First-principles data

Formula; Symmetry; System; Functional; Remark; Result
tetragonal Ni6SiSb; P4/mmm; germanium substitutional on antimony, site fraction 1/4; r2SCAN+SOC; -; density of states within about 0.4 eV of the Fermi energy 0.593 states/eV per atom
monoclinic MgZn5S4Se2; Cm; gallium substitutional on zinc (site 4 of 5), site fraction 1/10; MACE-MPA-0 (machine-learned potential); -; energy of substitution 0.49 eV
tetragonal MgCu2SnTe4; I-42m; niobium substitutional on tin, site fraction 1/4; r2SCAN; -; energy of substitution 0.57 eV
rhombohedral ordered Ba3Mo0.5W0.5O6; R-3; -; r2SCAN; -; "C44 17.16 GPa; ΔH_mix relative to Ba3MoO6 (R-3) and Ba3WO6 (R-3) 0.934 meV atom⁻¹; Poisson's ratio νH in the Hill approximation 0.382; longitudinal wave velocity of the polycrystalline aggregate 4.483 km s⁻¹; polycrystalline transverse sound velocity 1.960 km s⁻¹; θD from elastic constants 249.4 K"
orthorhombic ScZnVO4; Imma; neutral vacancy on the vanadium sublattice, calculated in a cell of 28 atoms; r2SCAN; -; "density of states within about 0.4 eV of the Fermi energy 0.128 states/eV per atom; spin polarisation in the vicinity of the Fermi level 99.61 %; net spin magnetisation per cell 3 μB"
(001) orthorhombic Nb6Mo5Ru surface; Immm; film 13.5 angstroms in thickness; PBEsol; -; surface energy per unit area 2.96 J/m^2
Cu2MnSiS4; I-42m; -; HSE06; -; me* 3.31 m_e
rhombohedral SrInB2O6; R-3; aluminum substitutional on boron, site fraction 1/8; r2SCAN+SOC; doubtful: it includes the strain energy of another functional's geometry; energy of substitution -0.21 eV
orthorhombic Ag3AsS4; Pmn21; bismuth substitutional on silver (site 1 of 2), site fraction 1/12; evGW0@r2SCAN; -; "computed widest band gap in the vicinity of the Fermi level 1.908 eV; computed energy separation between the highest filled and lowest empty states 1.908 eV"
tetragonal LaPtGe3; I4mm; -; r2SCAN+SOC; -; density of states within about 0.2 eV of the Fermi energy 0.249 states/eV per atom
(110) tetragonal Zr3Fe2Ir surface; P4/mmm; film 6.8 angstroms in thickness; HISS; -; "density of states within about 0.2 eV of the Fermi energy 0.325 states/eV per atom; spin polarisation in the vicinity of the Fermi level 10.43 %; maximum spin magnetic moment on a single atom 2.881 μB"
YB4; P4/mbm; Al substituting for B (site 1 of 3), 1 in 32; r2SCAN+SOC; -; density of states within about 0.4 eV of the Fermi energy 0.122 states/eV per atom